Simulation summary

MgCd₂ZnTe₄ (space group P3m1) was studied in MACE-MPA-0+D3(BJ) (machine-learned potential), where its formation energy equals -0.5 eV/atom.

Within SevenNet-l3i5+D3(BJ) (machine-learned potential), ordered In₀.₅Al₀.₅N (space group P3m1) is found to have a formation energy of -0.7 eV/atom.

Within RPBE, TaNbSe₃ (space group P2₁/m) (remark: doubtful: it includes the strain energy of another functional's geometry) is found to have a formation energy of -0.7 eV/atom.

HfGe2SiO8 (space group Pmmm) was studied in DFT (r2SCAN), where its formation energy equals -2.5 eV/atom.

ordered AlP₀.₅As₀.₅ (space group R3m) was studied in PET-OMAD-S (machine-learned potential), where its formation energy equals -0.5 eV/atom.

Sc₃Ga₂Al₃N₈ (space group Pm) was studied in MACE-MPA-0 (machine-learned potential), where its formation energy equals -1.3 eV/atom.

Within PBE+D3(BJ), GaB₃N₃P (space group Pmm2) is found to have a formation energy of -0.3 eV/atom.

Within SevenNet-l3i5 (machine-learned potential), Mg₂SnO₃ (space group Immm) is found to have a formation energy of -1.9 eV/atom.